2×1-reconstructed clean Ge(001), reaction Ge2H6(g) → GeH3* + GeH3* (dissociative adsorption; the two halves go to facing atoms of two dimer rows) at whichever two nearby dimer atoms give the lowest path (bare Ge and bare Ge), lateral cell area of 2.56 nm² by transition-state theory on RPBE//r2SCAN+rVV10 (remark: r2SCAN+rVV10 missed its lab check on barriers) -> log10 of the reaction rate per free site in s⁻¹ from the gas at 1 Torr and 300 °C -7.8, log10 of the reaction rate per free site in s⁻¹ from the gas at 1 Torr and 400 °C -6.4, log10 of the reaction rate per free site in s⁻¹ from the gas at 1 Torr and 500 °C -5.4
Zn(acac) adsorbed on Ir(111), acac: acetylacetonate by rev-vdW-DF2 (remark: this method missed its lab check) -> formation energy referenced to solid Zn and gas-phase CH4, H2O and H2 3.35 eV
AlSb, substitutional C on the Sb site (C_Sb) by r2SCAN+rVV10 with HSE06 band edges + a hydrogenic model with r2SCAN's band mass (remark: spin-orbit coupling matters here, and is left out; this method missed its lab check) -> transition level ε(0/−1) measured from the VBM 0.06 eV, transition level ε(0/−1) measured down from the CBM 1.70 eV
aqueous conversion of [SnCl(OH)(H2O)2] (seesaw, singlet) to [SnCl(OH)] (bent, singlet), H₂O(l) used to balance the equation by PBE0-D3(BJ)/SMD//B3LYP-D4 with no outer waters (remark: not checked against measurements) -> change in standard Gibbs free energy at 25 °C 7.9 kJ/mol
shorted FeCAP made of (001)-oriented Pca21 Hf0.5Zr0.5O2 and W(110) electrodes, 8 cation planes thick, ordered alloy, bcc W strained to fit the film, abrupt single-domain model, polarization counted from cubic fluorite, with W in place of all the outermost cations and 1 O added for each outermost cation at its top interface, polarized toward the top interface, planes counted from the interface that the polarization points away from by r2SCAN+rVV10 (remark: not checked against measurements) -> PDOS of cation plane 7 at the Fermi level 0.062 per eV per cation, PDOS of cation plane 8 at the Fermi level 1.2 per eV per cation
wurtzite GaN (P63mc), B on Ga's site next to F on N's site, charge +2, Cs symmetry, local vibrational mode: the 2nd highest of 9 by r2SCAN -> fraction of the mode's kinetic energy localized on the defect's B atom 0.67, kinetic energy distribution (KED) fraction for the more strongly contributing of 2 N atoms located 1.53 Å from the defect B 0.12, mode kinetic energy fraction on N at 1.53 Å from the defect B atom (lower value of 2 such neighbors) 0.09, mode kinetic energy fraction on N at 1.52 Å from the defect's B 0.06, angle of the mode eigenvector to the crystallographic c axis at the defect's boron atom 20 degrees
reconstruction of the fluorinated rutile TiO2 (110) facet with terminally bound and bridging F atoms, after HF adsorption (1.7 molecules nm⁻²), A = 1.15 nm² per surface cell by r2SCAN+rVV10 (remark: a rebuilt layer, which a real surface needn't reach; sensitive to the slab's thickness) -> q_Ti from Bader analysis before modification, averaged over surface Ti that will bond to 1 added F 2.36 e, mean Bader charge of surface Ti bonded to 1 added F, after modification 2.39 e, mean interatomic distance prior to modification along the retained back-bonds to F and O neighbours, for surface Ti later bound to 1 newly introduced F 2.009 Å, bond distance averaged over the intact back bonds from surface Ti carrying 1 added F to its F and O neighbors, after modification 1.947 Å
cation–anion codoped Pca2₁ ZrO2 (V on 12.5% of cation sites, N on 6.25% of anion sites), zero pressure, one Zr28V4O60N4 SQS by PBEsol (remark: not checked against measurements; a more distorted form of the stress-free polar phase is lower) -> a-axis lattice constant 5.298 Å, lattice parameter b 5.024 Å, c 5.060 Å
gas-phase reaction Al(CH3)3 + Si(NH2)4 → Al(CH3)2(NH2) + Si(CH3)(NH2)3, second reactant: a molecular model of an amino group; surface modeled: silicon nitride by transition-state theory with Eckart tunneling on ωB97M-V//ωB97X-D3(BJ) (remark: not checked against measurements) -> decadic logarithm of the fraction of reactive collisions in the infinite-pressure limit at 100 °C -11.2, decadic logarithm of the fraction of reactive collisions in the infinite-pressure limit at 200 °C -10.2, decadic logarithm of the fraction of reactive collisions in the infinite-pressure limit at 300 °C -9.5, decadic logarithm of the fraction of reactive collisions in the infinite-pressure limit at 400 °C -9.0
Si-terminated NbSi2(10-12) with one Si atom in the surface plane replaced by W, tungsten relaxes away from the ideal site by rev-vdW-DF2 -> vertical offset of W above the highest atoms of the clean substrate 0.18 Å, distance of W from the ideal lattice position 0.81 Å, r(W–nearest Si) 2.45 Å, r(W–nearest Nb) 2.50 Å, Bader charge of the tungsten atom -0.27 e, maximum host-atom displacement Δr_max 0.24 Å
gaseous Mo(cod)⁻, doublet, anion of: (1,5-cyclooctadiene)molybdenum by PBE0-D3(BJ)//ωB97X-D3(BJ) (remark: a ground state's spin is unsure) -> electronic spin-state splitting E_quartet − E_doublet -0.04 eV
α-TeO2, Na interstitial (Na_i) by r2SCAN -> Na–O nearest-neighbour bond length for charge +1 2.11 Å
H2O2/C54-TiSi2(001), clean surface, coverage 0.64 × 10¹⁴ cm⁻², molecular state by r2SCAN+rVV10 (remark: the thin slab distorts; the surface is metastable, as it has a lower form; at best metastable, as a reacted form is lower in r2SCAN+rVV10) -> shortest O-Ti bond length between adsorbate and surface 2.14 Å, largest change in O–O bond distance upon adsorption 0.040 Å, largest Δd(O-H) on adsorption 0.018 Å
SrPdCd2 (#63), crystal structure from r2SCAN, cell edges a, c, b in order of increasing length by LAK -> specific Sharvin conductance, (001) plane 0.574 ×10¹⁵ S/m², specific Sharvin conductance, (100) plane 0.487 ×10¹⁵ S/m², specific Sharvin conductance, (010) plane 0.325 ×10¹⁵ S/m², specific Sharvin conductance, (110) plane 0.488 ×10¹⁵ S/m², specific Sharvin conductance, (101) plane 0.528 ×10¹⁵ S/m², specific Sharvin conductance, (011) plane 0.513 ×10¹⁵ S/m²
SiC (polytype 3C, space group F-43m, dopant P, Si-site dopant occupancy 3.12%, concentration 1.5×10²¹ cm⁻³), periodic neutral impurities, r2SCAN lattice of the undoped host, spin-orbit coupling neglected by TASK on r2SCAN geometries (remark: not checked against measurements) -> ratio of doped to pristine band group velocity at the Fermi level, with supercell folding corrected for 0.99, spectral weight of the band crossing EF after unfolding 97 %, P-projected weight of the band at EF 5.7 %, projected weight of the undoped band on the atom to be replaced, at the Fermi surface 2.3 %
surface-bound P atom on the Si-terminated CoSi2(111) slab, 2.0 P atoms per nm², energetically preferred site by rev-vdW-DF2 -> maximum host-atom displacement Δr_max 0.25 Å, lattice distortion energy of the host 0.38 eV
NiSi (#62), free-standing [001] nanowire (d = 0.57 nm), periodic Ni6Si6 cell of 12 atoms, current parallel to the wire, at 300 K by r2SCAN (remark: not checked against measurements; partly reconstructed from the ideal cut; magnetic here, unlike the bulk, perhaps spuriously; functionals differ widely on its moments; its moments gain little, and may vanish with more k-points) -> conductance in the ballistic limit (Fermi energy shifted by -0.2 eV) 1.49 G₀, conductance in the ballistic limit (Fermi energy shifted by -0.1 eV) 1.44 G₀, conductance in the ballistic limit (Fermi energy shifted by +0.1 eV) 0.965 G₀, conductance in the ballistic limit (Fermi energy shifted by +0.2 eV) 0.772 G₀
the gas-phase reaction YCp2(hmds) → YCp2 + hmds, hmds: bis(trimethylsilyl)amido by ωB97M-V//PBE0-D3(BJ) (remark: not checked against measurements) -> BDE at 298 K 480.7 kJ/mol, Gibbs free energy of reaction at 298 K and 1 bar 413 kJ/mol, Gibbs free energy of reaction at 500 K and 1 bar 364 kJ/mol, Gibbs free energy of reaction at 700 K and 1 bar 317 kJ/mol
bixbyite In2O3 (Ia-3), Fe on In's site, charge +2, spin 3/2, on the In site with 6 O at a mean 2.18 Å, about S6 symmetry, nucleus: In with 6 O at 2.17 to 2.23 Å, 5.07 Å from the atom with the most spin, mean of 6 alike by r2SCAN on HSE06 geometries -> CQ(¹¹⁵In) 149 MHz, net unpaired spin inside the atomic Voronoi polyhedron 0.000 electrons
amorphous In-Ga-Zn oxide (In:Ga:Zn = 2:1:1), Zn atom (neighbours O at 1.94, 1.98 and 1.98 Å; H at 1.61 Å; nearest metal Zn at 2.82 Å; 1.61 Å from the defect) at interstitial H (charge -1; as H on metal; nearest metals Zn at 1.6 Å, Zn at 1.7 Å, In at 2.6 Å, Ga at 2.9 Å and Zn at 3.2 Å) by HSE06 ΔSCF on r2SCAN geometries (remark: not checked against measurements; a learned potential made the glass; usually not the lowest form at this charge; includes a lasting rearrangement of the glass; without the cell's charged background, about 0.2 eV higher per unit of positive charge) -> Zn 2p core-level shift (CLS) from the mean Zn binding energy in the pristine film 0.27 eV
O_i in a-In-Ga-Zn-O (In:Ga:Zn = 3:1:1), at a site where it rests at charge 0 as a peroxide ion, with O bonded to Zn at 2.01 Å, Zn at 2.01 Å, Zn at 2.09 Å, and O bonded to Zn at 1.95 Å, In at 2.42 Å, Zn at 2.46 Å, Fermi level at the conduction band minimum, against ½O2 by HSE06 (remark: a learned potential made the glass; not checked against measurements, and a related check on crystals missed; one site in one model) -> defect formation energy, q = 0 1.06 eV, defect formation energy, q = -2 -0.47 eV
NiCp(NO) adsorbed on Si-terminated NiSi2(111) by RPBE//rev-vdW-DF2 (remark: the same calculation in rev-vdW-DF2 missed its lab check) -> ΔE_ads (negative for stable adsorption) -0.19 eV, formation energy w.r.t. Ni(s) + CH4(g) + NH3(g) + H2O(g) + H2(g) 9.40 eV
GaAs(110) clean surface, reaction AsH3(g) → AsH2* + H* (dissociative adsorption; AsH2 goes to the Ga atom and H to the As atom) at two top atoms that surface each other across a trough (bare Ga and bare As), lateral cell area of 1.35 nm² by r2SCAN+rVV10 -> Bader net atomic charge on the reacting Ga atom, transition state 0.72 e, Bader net atomic charge on the reacting H atom, transition state 0.03 e
P21/c monoclinic phase of HfO2 with C dopants occupying 12.5% of cation sites, zero pressure, one Hf28C4O64 SQS by LDA (remark: not checked against measurements) -> pseudocubic lattice parameter, shortest axis 5.065 Å, median of the three pseudocubic lattice parameters 5.074 Å, length of the longest pseudocubic cell edge 5.282 Å
bare NiAl (110) substrate, surface Al atom (bonded to 6 Ni and 2 Al, and to F of the adsorbate; 0.2 Å above the adsorbate-free surface's top heavy atom; one of 2 alike) beside intact adsorbed TaF5, surface concentration Γ = 1.08 nm⁻² by r2SCAN+rVV10 -> d_min(Al–Ni) 2.49 Å, Al-Ni bond length (max) 2.67 Å, minimum bond distance r_min(Al–Al) 2.88 Å, longest Al–Al bond 2.89 Å, surface–adsorbate Al–F bond length 1.80 Å
gas-phase reaction Ru(EtCp)(dmpd) + Si(NH2)4 → Ru(NHSi(NH2)3)(dmpd) + EtCpH, second reactant: a molecular model of an amino group; surface modeled: silicon nitride; EtCpH: 1-ethylcyclopentadiene, dmpd: 2,4-dimethylpentadienyl by PW6B95-D3(BJ)//ωB97X-D3(BJ) (remark: not checked against measurements; the new group bends back onto the metal, which a surface may not allow) -> H(products) − H(reactants) at 298 K 165.4 kJ/mol
an isolated pair of neutral Nb and Rh atoms, lowest electronic state found, head-on collision, by centre-of-mass energy by scalar-relativistic PBE0 (remark: not checked against measurements) -> classical turning point at 1000 eV 0.679 Å, classical turning point at 3000 eV 0.481 Å
O–Hg pair (neutral atoms, isolated), lowest-energy spin-unrestricted solution found by scalar-relativistic r2SCAN -> net number of unpaired spins at a separation of 0.5 Å 0.00, net number of unpaired spins at a separation of 0.6 Å 0.00, net number of unpaired spins at a separation of 0.7 Å 0.00, net number of unpaired spins at a separation of 0.8 Å 0.00, net number of unpaired spins at a separation of 0.9 Å 0.00, net number of unpaired spins at a separation of 1 Å 0.00
InP (F-43m), under a constant hydrostatic pressure of 8 GPa, in shear on (111) along [11-2], other stresses relaxed, stress and strain counted from the hydrostatic state by r2SCAN -> shortest In–P bond length at peak stress among bonds present in the unstrained crystal 2.48 Å, longest In-P distance at maximum stress among pairs that are neighbours in the undeformed lattice 2.51 Å
vanadium on W's site in free-standing monolayer 2H-WTe2 by dielectric-dependent range-separated hybrid r2SCAN (remark: depends on the cell's size; such values missed their lab check) -> transition level ε(+1/0) measured from the VBM 0.10 eV, transition level ε(+1/0) measured down from the CBM 1.80 eV, CTL (+1/0) w.r.t. vacuum -5.10 eV
monoclinic HfO2 (#14), O self-interstitial (O_i), net magnetization 0 μB (q = +2), 1 μB (q = +1) by r2SCAN + one-dimensional multiphonon theory with HSE06 coupling (remark: one charge would lose its carrier to a band; the host also self-traps holes; such values missed their lab check badly, and real capture can be far faster) -> σp (direct multiphonon, 300 K, q = +1) 4.4e-23 cm²
interstitial N in a stack of amorphous HfO2 between TiN(111) electrodes with 5.2 more O per nm², 1.6 Å from the electrode's outer plane at interface 1, 8.6×10¹³ per cm² by HSE06 (remark: one site in one model; the defect moves or rebonds away from this site; includes a wider rearrangement of the stack; run without spin; not checked against measurements) -> defect formation energy at the electrode Fermi level, referenced to N2 molecules -3.63 eV